DFT results

formula; case; method; remark; result
gaseous Mo(CO)5(PH3); name: pentacarbonyl(phosphine)molybdenum; PBE0-D3(BJ)//ωB97X-D3(BJ); not checked against measurements; "first vertical ionization energy 8.14 eV; IE_ad 7.87 eV; electron affinity at the fixed neutral geometry 0.37 eV"
gaseous TiF4(SMe2); name: (dimethyl sulfide)tetrafluorotitanium; PBE0-D3(BJ)//ωB97X-D3(BJ); not checked against measurements; "first vertical ionization energy 9.92 eV; adiabatic ionization potential (cation consists of loosely bound fragments) 8.75 eV; electron affinity at the fixed neutral geometry 0.47 eV; adiabatic electron affinity (AEA) 1.26 eV; vertical electron detachment energy of the anion 2.10 eV"
gaseous MoMeCl2; name: dichloro(methyl)molybdenum; PBE0-D3(BJ)//ωB97X-D3(BJ); not checked against measurements; "first vertical ionization energy 8.58 eV; IE_ad 8.36 eV; electron affinity at the fixed neutral geometry 1.39 eV; adiabatic electron affinity (AEA) 2.04 eV; vertical electron detachment energy of the anion 2.62 eV"
gaseous CoCl2(NH3); name: amminedichlorocobalt; r2SCAN-D4//ωB97X-D3(BJ); not checked against measurements; "first vertical ionization energy 8.76 eV; IE_ad 8.54 eV; electron affinity at the fixed neutral geometry 1.40 eV; adiabatic electron affinity EA_ad (anion fragments into a weakly bound complex) 1.67 eV; VDE of the anion (dissociated into weakly bound fragments) 2.84 eV"
gaseous Nb(NH2); name: amidoniobium; r2SCAN-D4//ωB97X-D3(BJ); not checked against measurements; "first vertical ionization energy 6.77 eV; IE_ad 6.75 eV; electron affinity at the fixed neutral geometry 0.35 eV; adiabatic electron affinity (AEA) 0.36 eV; vertical electron detachment energy of the anion 0.37 eV"
gaseous MoCp(OH)2; name: (cyclopentadienyl)dihydroxomolybdenum; PBE0-D3(BJ)//ωB97X-D3(BJ); "not checked against measurements; a ground state's spin is unsure"; "first vertical ionization energy 6.28 eV; IE_ad 6.24 eV; electron affinity at the fixed neutral geometry 0.04 eV; adiabatic electron affinity (AEA) 0.81 eV"
gaseous Ru(acac)2(CO)2; name: bis(acetylacetonato)dicarbonylruthenium; ωB97M-V//ωB97X-D3(BJ); not checked against measurements; "first vertical ionization energy 7.94 eV; IE_ad 7.38 eV; adiabatic electron affinity (AEA) 0.75 eV; vertical electron detachment energy of the anion 2.41 eV"
gaseous GeF4(OH2); name: aquatetrafluorogermanium; r2SCAN-D4//ωB97X-D3(BJ); not checked against measurements; "first vertical ionization energy 12.82 eV; electron affinity at the fixed neutral geometry 0.26 eV; adiabatic electron affinity EA_ad (anion fragments into a weakly bound complex) 1.71 eV; VDE of the anion (dissociated into weakly bound fragments) 4.18 eV"
gaseous SiPhCl3; name: trichloro(phenyl)silane; PBE0-D3(BJ)//ωB97X-D3(BJ); not checked against measurements; "first vertical ionization energy 9.50 eV; IE_ad 9.21 eV; adiabatic electron affinity (AEA) 0.47 eV; vertical electron detachment energy of the anion 2.58 eV"
gaseous InMe2(NiPr2); name: (diisopropylamido)dimethylindium; PBE0-D3(BJ)//ωB97X-D3(BJ); not checked against measurements; "first vertical ionization energy 7.05 eV; IE_ad 6.44 eV; adiabatic electron affinity (AEA) 0.32 eV; vertical electron detachment energy of the anion 1.02 eV"
gaseous IrCl; name: iridium monochloride; ωB97M-V//ωB97X-D3(BJ); "not checked against measurements; not a one-electron transition, so may not be a spectrum's first strong band"; first vertical ionization energy 9.13 eV
gaseous MoO2Cl; name: chlorodioxomolybdenum; B2GP-PLYP-D3(BJ)//ωB97X-D3(BJ); not checked against measurements; "first vertical ionization energy 9.26 eV; IE_ad 9.06 eV; electron affinity at the fixed neutral geometry 2.00 eV"
gaseous Y(OH)3; name: trihydroxoyttrium; ωB97M-V//ωB97X-D3(BJ); not checked against measurements; "first vertical ionization energy 10.56 eV; IE_ad 9.70 eV"
gaseous WOCl4(AsH3); name: (arsine)tetrachlorooxotungsten; r2SCAN-D4//ωB97X-D3(BJ); not checked against measurements; "first vertical ionization energy 9.93 eV; electron affinity at the fixed neutral geometry 2.94 eV; adiabatic electron affinity (AEA) 3.21 eV; vertical electron detachment energy of the anion 3.37 eV"
gaseous Rh(OH)2; name: dihydroxorhodium; PBE0-D3(BJ)//ωB97X-D3(BJ); not checked against measurements; "first vertical ionization energy 9.27 eV; electron affinity at the fixed neutral geometry 1.66 eV; adiabatic electron affinity (AEA) 1.83 eV; vertical electron detachment energy of the anion 2.04 eV"
gaseous SiH(NMe2)2; name: bis(dimethylamido)hydridosilicon; r2SCAN-D4//ωB97X-D3(BJ); not checked against measurements; "first vertical ionization energy 6.62 eV; IE_ad 5.54 eV; electron affinity at the fixed neutral geometry 0.12 eV; adiabatic electron affinity (AEA) 0.87 eV; vertical electron detachment energy of the anion 1.76 eV"